amorphous SiO2 with 4.1 OH per nm², reaction O-H* + Ru(tmm)(CO)3 → O-Ru(CO)3(tmm·H)* (Ru(tmm)(CO)3 = tricarbonyl(trimethylenemethane)ruthenium) at a full inhibitor layer of (dimethylamino)trimethylsilane (bound by SiMe3(NMe2) + H* → SiC3H9* + C2H7N; 2.8 per nm²), less one molecule per cell,, 1.45 nm² cell, gas at 10 Pa by transition-state theory on optB88-vdW//r2SCAN+rVV10 (remark: not checked against measurements; one patch of a glass that a learned potential made; the product can fall back, so it assumes a further step that takes 1 s; the slab has a lower form; with estimated vibrations) → log10 of the net rate per site in s⁻¹, ignoring competing reactions (150 °C) -11.5, log10 of the net rate per site in s⁻¹, ignoring competing reactions (250 °C) -11.7, log10 of the net rate per site in s⁻¹, ignoring competing reactions (350 °C) -12.1